AlIn2N2P in Imm2; r2SCAN (remark: doubtful); hole effective mass mh* harmonically averaged over directions: 0.159 m_e
CS2 in P4_2/mnm, at 1 GPa; rVV10; electron effective mass m*: 0.89 m_e
Sc4Ge2N in I4/mmm; HSE06; DOS within ~0.2 eV of EF: 0.629 states/eV per atom
Cu2Ru in Cmcm; AM05; DOS within ~0.2 eV of EF: 0.991 states/eV per atom
CF2OS in P2_1/c, (010) biaxial strain, ε = -0.75%; r2SCAN+D3(BJ); electron effective mass m*: 3.26 m_e
FrRb2TaTe4 in P-42m, P222-ordered, unlike-pair fraction 67%; HSE06; calculated band-gap energy: 2.13 eV
O2Te in C2/c; r2SCAN+D3(BJ); cell parameter a: 7.216 Å; cell length b: 4.942 Å; c: 5.250 Å; ρ_calc: 5.768 g/cm^3; average nearest-neighbor distance: 1.918 Å; conventional unit cell angle β: 101.0 deg; vs lab value: O2Te (α (paratellurite), P41212): density 6 g/cm³ (single crystal)
ZrIrCo4 in F-43m; PET-OMat-S (machine-learned potential); GH: 77.12 GPa; Young's modulus E in the Hill approximation: 203.8 GPa; elastic stiffness coefficient c11: 288.6 GPa; elastic stiffness coefficient c12: 140.2 GPa; elastic stiffness coefficient c44: 79.12 GPa; isotropic Poisson ratio (VRH): 0.321
Nb2SnTi in P4_2/mmc; PET-OMat-S (machine-learned potential) (remark: without LO-TO splitting); top zone-centre optical mode: 280 1/cm
O3PbSn in R-3, at 6 GPa; PBEsol; relative enthalpy ΔH vs. the Fd-3m polymorph: -106.2 meV atom⁻¹
Pt2Ge in P63/mmc; vdW-DF-C09; DOS within ~0.2 eV of EF: 0.480 states/eV per atom
C24H20Si in P-42_1c, (110) biaxial strain, ε = -0.5%; HSE06+D3; lattice strain Δd/d0 of the (110) planes: -0.334 %